MgZn3S2Se2 (#156), neutral missing sulfur atom (VS) (site 2 of 4), 64-atom cell, from the pure elements / DFT-LDA (remark: doubtful: it includes the strain energy of another functional's geometry) / formation energy 4.29 eV
Sn4Ge2STe5 (#156), neutral missing tin atom (VSn) (site 1 of 4), 36-atom cell, from the pure elements / DFT-LDA (remark: doubtful: it includes the strain energy of another functional's geometry) / formation energy 0.77 eV
In5Al2PAs6 (I-4m2), neutral In-on-As antisite (site 1 of 3), 28-atom cell, from the pure elements / DFT (PBEsol) / formation energy 2.53 eV
Ti3Sn (Pm-3n), neutral Ti-on-Sn antisite, 32-atom cell, Sn-rich / DFT (PBEsol) / formation energy 1.75 eV